crystal, case, method, remark, "ΔE_onset (O K-edge XAS, relative to the same atom without the defect) [eV]", E_centroid(with defect) − E_centroid(without defect) for the same atom's O K-edge absorption [eV]
a-InGaZnO4 model prepared by cooling at 3 K/ps, "O atom (of a hydroxyl; neighbours In at 2.19 Å (which has 6 O), In at 2.21 Å (6 O), In at 2.26 Å (6 O); H at 1.021 Å; 1.02 Å from the defect) at interstitial H (charge +1; as a hydroxyl; nearest metals Ga at 2.5 Å, Ga at 2.6 Å, In at 2.6 Å, In at 2.7 Å and In at 2.7 Å)", r2SCAN with a full core hole, such values missed their lab check; a learned potential made the glass, 1.51, 1.25